{"formula": "zircon-type GdVO4", "xc": "DFT-r2SCAN", "twist rate of the spin spiral [° per nm]": 0, "deviation from collinearity of the nearest mutually rotated spins in the spin spiral [°]": 0.00}